delafossite YCuO2 in R-3m, +2.4% biaxial strain in the (10-10) plane by B1WC -> computed bandgap 3.7 eV [lab value: unstrained YCuO2 (phase not stated): optical gap 3.5 eV]
Al2CrTeO8 in Cmmm by hybrid DFT (HSE06) -> computed bandgap 2.1 eV